First-principles data

B3PW91 run on tetragonal Ge3Si (P-4m2) finished: calculated VBM–CBM gap = 1.36 eV
DFT-PBE run on rhombohedral Mg2TiSiO6 (R3), [0001] axis strained uniaxially by +3% finished: calculated minimum direct band gap = 3.414 eV
GLLB-SC run on tetragonal potassium indium telluride KInTe2 (I4/mcm), at the lattice parameters of TlInTe2 finished: average electron effective mass = 0.25 m_e
DFT-PBEsol run on orthorhombic indium telluride InTe (Immm) finished: theoretical density = 6.932 g cm⁻³, nearest-neighbor distance averaged over all atoms = 2.913 angstrom, length of lattice vector a = 4.367 angstrom, b = 4.422 angstrom, lattice constant c = 12.03 angstrom, ⟨d⟩ from the Te site to its 3 NNs = 3.047 angstrom; vs experimental value: InTe (I4/mcm): density = 6.29 g/cm³ (298 K)
DFT-PBEsol run on PbTiO3 (Amm2) finished: calculated VBM–CBM gap = 1.86 eV
DFT (r2SCAN) run on trigonal gallium aluminum phosphide GaAlP2 (P3m1), [0001] axis strained uniaxially by +1% finished: average volume per atom = 20.6 A^3/atom
PET-MAD-S 1.6 (machine-learned potential) run on orthorhombic barium calcium arsenide Ba2CaAs2 (Cmc21), +1.2% equibiaxial strain in (001) finished: E_strained − E_unstrained = 1.940 meV/atom, ⟨σ∥⟩ (tension positive) = 0.717 GPa
AM05 run on CSi3O8 (P3m1) (remark: doubtful) finished: hole eff. mass (directional harmonic avg.) = 1.299 m_e
DFT (LDA) run on monoclinic vanadium ruthenium sulfide VRuS4 (P21/c), pressure: 5 GPa finished: electronic DOS in a window of about ±0.4 eV centered on the Fermi energy = 0.445 states/eV per atom, spin polarisation of the electronic states near the Fermi level = 7.36 %, maximum local spin moment = 2.033 μB
DFT-PBE run on pyrochlore La2Hf2O7 finished: average volume per atom = 14.3 A^3/atom
SevenNet-l3i5 (machine-learned potential) run on orthorhombic SnGePbSiO8 (Imm2) finished: average volume per atom = 11.1 A^3/atom
SevenNet-0 (machine-learned potential) run on rhombohedral bismuth aluminum oxide Bi3AlO6 (R3) finished: elastic stiffness c44 = 23.01 GPa, Hill-averaged Poisson ratio = 0.410, longitudinal sound speed in the polycrystalline material = 3.476 km s⁻¹, transverse wave speed cT in a polycrystalline solid = 1.357 km s⁻¹, θD^el = 188.0 K
AM05 run on tetragonal Fe2Pt2Pd3 intermetallic (I4/mmm) finished: total magnetic moment per atom = 0.99 μ_B/atom
AM05 run on orthorhombic Ti2N2O (Cmc21), -0.75% equibiaxial strain in (010) finished: average electron effective mass = 0.88 m_e
DFT (r2SCAN) run on cubic lithium lead rhenium oxide LiPb2ReO6 (Fm-3m) finished: elastic stiffness c44 = 57.41 GPa, Hill-averaged Poisson ratio = 0.326, longitudinal sound speed in the polycrystalline material = 4.181 km s⁻¹, transverse wave speed cT in a polycrystalline solid = 2.127 km s⁻¹, θD^el = 306.4 K
DFT (r2SCAN) run on monoclinic B6P5N (Cm) finished: minimum first-shell distance around B = 1.646 angstrom, distance from B to its farthest first-shell neighbor = 1.919 angstrom